Computed values

Compound; Space group; System; Functional; Remark; Result
amorphous Si3N4 with surface densities of 4.3 NH2 and 4.3 NH per nm²; -; "bis(tert-butylimido)bis(dimethylamido)molybdenum adsorbed on a full inhibitor layer of acetic acid (bound by AcOH + NH2* → C2H3O2* + NH3; 4.3 per nm²), less one molecule per cell,, simulation cell cross-section 1.16 nm²"; r2SCAN+rVV10; "one patch of a glass that a learned potential made; the slab has a lower form"; "shortest nitrogen–hydrogen distance, from the molecule to an inhibitor 2.45 angstrom; vertical position of the precursor's Mo atom relative to the topmost non-hydrogen atom of the unperturbed layer, positive above 2.1 angstrom; Bader charge of the adsorbate 0.04 e"
gaseous ClO; -; name: chlorine monoxide; binary-encounter-Bethe (BEB) theory on Hartree-Fock orbitals with an ωB97M-V threshold; not checked against measurements; "total electron impact ionisation cross-section at 100 eV 4.17 Å²; total electron impact ionisation cross-section at 200 eV 3.47 Å²; total electron impact ionisation cross-section at 500 eV 2.11 Å²; total electron impact ionisation cross-section at 1000 eV 1.29 Å²"
gas-phase dissociative ionization e⁻ + AlH2(OEt) → AlH2 + OEt⁺ (rearranged) + 2 e⁻; -; -; CCSD(T)//ωB97X-D3(BJ); not checked against measurements; 0 K thermochemical threshold energy 11.33 eV
C2H2 adspecies on the Al termination of Al3Ti(110); -; -; RPBE//rev-vdW-DF2; the same calculation in rev-vdW-DF2 missed its lab check on binding energies; "harmonic-oscillator adsorption free energy at 10 Pa, 200 °C -0.25 eV; harmonic-oscillator adsorption free energy at 10 Pa, 300 °C 0.01 eV; harmonic-oscillator adsorption free energy at 10 Pa, 400 °C 0.27 eV"
vapor-phase conversion of PtCl2(CO) into Pt(SiH2Cl)Cl3(CO) via SiH2Cl2 oxidative addition; -; -; transition-state theory with Eckart tunneling on ωB97M-V//ωB97X-D3(BJ); "this method missed its lab check on rates; part of the path wasn't followed, so the barrier may be higher; overstated, as the saddle lies below the reactants; may be far slower at low pressure"; "log10 k_HPL at 100 °C (k in cm³/molecule/s) -12.3; log10 k_HPL at 200 °C (k in cm³/molecule/s) -13.0; log10 k_HPL at 300 °C (k in cm³/molecule/s) -13.4; log10 k_HPL at 400 °C (k in cm³/molecule/s) -13.6"
gaseous W(OSi(NH2)3)Cl4; -; -; ωB97M-V//ωB97X-D3(BJ); -; ground-state spin multiplicity 2
cubic Y2O3; Ia-3; Si substitutional on Y, charge -1, on the Y site with 6 O at 2.25 to 2.33 Å, atom: Y with 6 O at 2.25 to 2.47 Å and 1 Si at 2.90 Å, 2.9 Å from the defect; PBEsol ΔSCF on r2SCAN geometries; such values missed their lab check, which had only other elements; "ΔE_B(Y 3d) relative to the same site in the perfect lattice -0.54 eV; Y 3d core-level shift with respect to the site-averaged pristine bulk value -0.46 eV"
bulk Ge (Fd-3m) containing Si_Ge defects at a site fraction of 1.56% (6.8×10²⁰ cm⁻³); -; periodically doped with neutral impurities, r2SCAN cell parameters from before doping, excluding SOC, CB edge read at the L point; HSE06 on r2SCAN geometries; not checked against measurements; "E_c(Γ) − E_CBM in the undoped host -0.042 eV; change with doping in the energy of the zone-centre valley relative to the conduction band edge 0.019 eV; conduction valley offset ΔE_Δ from the band edge at k/k_X = 0.81 in the undoped crystal 0.322 eV; doping-induced change in the Δ-valley energy (k = 0.81 ΓX) relative to the conduction band edge -0.012 eV"
low-density a-InGaZnO4 (ρ = 5.53 g/cm³); -; Zn atom (bonded to 4 O at 1.96 to 2.00 Å), quenched structure 4, no defects; LAK on r2SCAN geometries; "such values missed their lab check; a learned potential made the glass"; ⁶⁷Zn quadrupole coupling C_Q (eQV_zz/h) 20.3 MHz
Ag substituting for Al at the Σ3 (112)[1-10] symmetric tilt grain boundary in CsCl-type RuAl; -; 4.59 solute atoms per nm²; PBEsol + Landauer transport; "the same calculation in r2SCAN missed its lab check on pure metals' clean boundaries; a lower, rearranged form isn't counted; the solute changed the boundary's structure; may not be converged"; "solute-induced increase in specific grain boundary resistance 0.554 fΩ m²; RA 1.18 fΩ m²; average reflection probability R 61.7 %; Landauer–Büttiker conductance per unit area 0.5243 ×10¹⁵ S/m²"
adsorbate layer of OH on Si-terminated C54-type TiSi2(111); -; cell cross-section 1.36 nm^2; r2SCAN+rVV10//rev-vdW-DF2; "not checked against measurements; the surface itself rearranges; may be far too high, as forms that rebuild the surface were set aside"; "mean formation energy per adsorbate at 8.8 per nm², against H2O(g) and H2(g) -1.20 eV; mean formation energy per adsorbate at 11.0 per nm², against H2O(g) and H2(g) -1.17 eV; mean formation energy per adsorbate at 13.2 per nm², against H2O(g) and H2(g) -1.16 eV"
gaseous GaCl(NH2)2; -; name: diamidochlorogallium; binary-encounter-Bethe (BEB) theory on Hartree-Fock orbitals with an ωB97M-V threshold; not checked against measurements; "maximum total ionisation cross section by electron impact 10.8 Å²; E(σ_max) for electron-impact ionization 78 eV"
bare Cu(111); -; "tricarbonyl(trimethylenemethane)ruthenium adsorbed on a full inhibitor layer of pivalic acid (bound by tBuCOOH → C5H9O2* + ½ H2; 3.4 per nm²), 1.48 nm² cell, gas at 10 Pa"; transition-state theory on rev-vdW-DF2//r2SCAN+rVV10; "not checked against measurements; with estimated vibrations"; log10(θ) at adsorption-desorption equilibrium for the intact molecule, 250 °C, reactions ignored -10.6
Mo2N; I41/amd; unsupported 0.37-nm-thick nanosheet with (101) faces, made, 6 atomic planes, both surfaces ending in Mo 0.94 Å above the adjacent Mo/N plane as cut, [1-1-1] transport direction, at 300 K; RPBE on rescaled r2SCAN geometries; not checked against measurements; "width-normalised ballistic conductance for a chemical potential shift of -0.2 eV 4.88 G₀/nm; width-normalised ballistic conductance for a chemical potential shift of -0.1 eV 4.90 G₀/nm; width-normalised ballistic conductance for a chemical potential shift of +0.1 eV 4.35 G₀/nm; width-normalised ballistic conductance for a chemical potential shift of +0.2 eV 4.07 G₀/nm"
SiC; P63mc; slip by 1/3[-1100] on (0001), 4H polytype, in the glide set, with 10×10²⁰ free holes per cm³; DFT (r2SCAN); -; magnitude of the slip displacement vector 1.777 angstrom
ScCp3 adsorbed on Sc/Si-terminated ScSi(010) (axes c < a < b); -; -; r2SCAN+rVV10//rev-vdW-DF2; the same calculation in rev-vdW-DF2 missed its lab check on binding energies; "harmonic-oscillator adsorption free energy at 10 Pa, 200 °C -0.29 eV; harmonic-oscillator adsorption free energy at 10 Pa, 300 °C -0.02 eV; harmonic-oscillator adsorption free energy at 10 Pa, 400 °C 0.25 eV"